Computed values

With r²SCAN, we obtain for the (010) surface of Ti4TaIr (space group C2/m) (remark: on (010), O next to Ti, H to Ir and Ti) a transition-state energy ETS for dissociative adsorption of H2O (r²SCAN) of -0.999 eV.